Calculated properties

Crystal  Case  Theory  Remark  Atomic s spin population ρ_s in the PAW sphere [electrons]  l = 1 projected spin population in the atom's PAW augmentation sphere [electrons]
amorphous InGaZnO4 of low density (5.24 g/cm³)  O atom (neighbours Ga at 1.94 Å (which has 5 O), Zn at 1.95 Å (4 O), In at 2.21 Å (5 O), In at 2.33 Å (4 O); 4.62 Å from the defect) at an O vacancy holding two H (charge +1; as one H on metal and a hydroxyl; the missing O was bonded to 1 In, 1 Ga and 1 Zn; nearest metals Ga at 1.7 Å, Zn at 2.0 Å, Zn at 2.9 Å, In at 3.0 Å and In at 3.6 Å)  r2SCAN  a learned potential made the glass  0.007  0.042